| Formula | Symmetry | Theory | Electronic permittivity by r2SCAN |
|---|---|---|---|
| antimony chloride oxide | P2$_{1}$/c | r2SCAN | 4.34 |
| orthorhombic MgGeN2 | Pna21 | r2SCAN | 4.64 |